First-principles data

## ZrZn₂ON₂ (P6₃mc)
hybrid DFT (HSE06) results
E_f: -1.19 eV atom⁻¹

## Sn₂₃GdO₄₇F (Amm2)
DFT (r2SCAN) results
rigidity modulus: 93 GPa
elastic modulus: 242 GPa

## RaAg2SnS4 (Ama2)
DFT (r2SCAN) results
net magnetization: 0.00 μ_B/atom

## SnMgCa₃Te₅ (Imm2)
r2SCAN+rVV10 results
average volume per atom: 30.9 A^3/atom

## ordered Ba₀.₂₅Sr₀.₇₅Te₀.₅Se₀.₅ (P4/nmm)
HSEsol results
calculated energy band gap: 2.05 eV

## ZnK₆As₂Te (R3̄m)
r2SCAN+rVV10 results
net magnetization: 0.00 μ_B/atom

## Ni2PtGa3 (P212121), (106) surface, no spin
DFT (r2SCAN) results
surface formation energy: 1.48 J m⁻²

## CrMg₃N₄ (I4̄2m), Li-on-Mg substitution
r2SCAN+rVV10 results
acceptor-related photoluminescence bandwidth (room temperature): 0.45 eV

## La₃AsSe₃ (R3c)
DFT (r2SCAN) results
average volume per atom: 27.1 A^3/atom

## ordered In₀.₅Ga₀.₅As (Pna2₁)
DFT (r2SCAN) results
E_f: -0.41 eV atom⁻¹

## Sr₁₀O₂₅As₆ (P6̄)
hybrid DFT (HSE06) results
average volume per atom: 16.1 A^3/atom

## LaTa3W2MoS12 (P-1)
hybrid DFT (HSE06) results
calculated E_gap with SO coupling: 1.22 eV

## Cr3Sb5O16 (C2/c)
r2SCAN+U results
calculated energy band gap: 2.33 eV

## AlHg₂AgO₄ (P2/c)
DFT (PBEsol) results
density: 8.05 g cm⁻³
ΔE vs. competing phases: 130 meV per atom

## VMg₄O₅ (I4/m)
r2SCAN+U results
density: 3.99 g cm⁻³
ΔE vs. competing phases: 12 meV per atom

## Cs8Fe8SnSi15O48 (P1)
r2SCAN+U results
bulk modulus B: 40 GPa